Simulation summary

Task: estimate the DD-r²SCANH result for Li7O2I3 (I4/mmm, tetragonal) (on the lattice of Li7O2Br3).
Answer: calculated band gap 6.33 eV

Task: estimate the HSE06 hybrid DFT result for Ra2YMoO6 (Fm-3m, cubic) (+0.75% biaxial strain in the (001) plane).
Answer: calculated band gap 0.00 eV

Q: What does HSE06 hybrid DFT give for Cd3HgF8 (Pm, monoclinic)?
A: The calculated band gap is 4.15 eV.

Q: What does HSE06 hybrid DFT give for Mg2YSi2 (P4/mmm, tetragonal) (+1.6% biaxial strain in the (001) plane)?
A: The calculated band gap is 0.00 eV.

Q: What does HSE06 hybrid DFT give for CsFeF6 (R-3m, rhombohedral) (remark: doubtful: two programs disagree under PBEsol)?
A: The calculated band gap is 4.10 eV.

Q: What does HSE06 hybrid DFT give for GaAl4P2As3 (Imm2, orthorhombic)?
A: The calculated band gap is 2.10 eV.

Task: estimate the HSE12s result for RhBiSe (P213, cubic) (at 10 GPa).
Answer: calculated band gap 0.77 eV

Q: What does HSE06 hybrid DFT give for Cs3RbAu2Bi2 (Pm, monoclinic)?
A: The calculated band gap is 1.25 eV.

Task: estimate the SCAN result for Al3NP2 (P3m1, trigonal) (at 5 GPa).
Answer: calculated band gap 0.59 eV

Task: estimate the DFT (PBEsol) result for ZrTaMn2 (Cmmm) (remark: doubtful: it relaxed to a cell whose proportions differ from the given one's by over 8%).
Answer: calculated band gap 0.00 eV

Task: estimate the r2SCAN meta-GGA result for Cd4STe3 (Cm, monoclinic).
Answer: calculated band gap 0.86 eV

Task: estimate the r²SCAN0 result for AgHg2AlTe4 (I-42m, tetragonal) (at 6 GPa).
Answer: calculated band gap 2.17 eV

Q: What does vdW-DF-cx give for Al2Si2O7 (C2/m)?
A: The calculated band gap is 5.23 eV.

Q: What does HISS+SOC give for PtAgCu (I4mm, tetragonal) (on the lattice of AuAgCu)?
A: The calculated band gap is 0.00 eV.

Task: estimate the r2SCAN meta-GGA result for SrHfPdAs2 (I-4m2, tetragonal) (remark: doubtful: the gap is so narrow that the bands may be crossed or inverted).
Answer: calculated band gap 0.07 eV

Task: estimate the HSE06 hybrid DFT result for Sr2MnSnO6 (I4/m, tetragonal) (+2.4% biaxial strain in the (001) plane).
Answer: calculated band gap 1.63 eV